DFT results

Task: estimate the r²SCAN+U result for CsSnMoF6 (space group Imma).
Answer: electron DOS effective mass 1.0 mₑ, CB effective density of states at 300 K 2.6e+19 cm^-3, splitting between the lowest CB and the next like-spin CB 0.48 eV, valence-band hole effective mass 1.7 mₑ, valence band DOS mass 1.8 mₑ and valence band effective density of states Nv at 300 K 6.1e+19 cm^-3

Q: What does r²SCAN give for tetragonal P2O5 (space group P41212)?
A: The electron DOS effective mass is 0.52 mₑ, the CB effective density of states at 300 K is 9.4e+18 cm^-3, the energy difference between the first and second conduction bands is 1.78 eV, the valence-band hole effective mass is 3.7 mₑ, the valence band DOS mass is 3.7 mₑ and the valence band effective density of states Nv at 300 K is 1.8e+20 cm^-3.